| Crystal | Case | Theory | Remark | Stable charge across the gap of amorphous InGaZn4O7 [e] |
|---|---|---|---|---|
| V_O + F near the interface of a-HfO2 on a-InGaZn4O7 | d_int = 0.9 Å (in a-InGaZn4O7, from interface #2) | DFT-HSE06 | one site in one model; shallow levels aren't counted | 1 |
| hydrogen interstitial near the heterointerface of an amorphous Al2O3 film on amorphous InGaZn4O7 | on the a-Al2O3 side, 1.5 Å from interface 2, bonds: 1 O at charge +1, 2 In at charge -1 | DFT-r2SCAN | one site in one model; shallow levels aren't counted | 1 |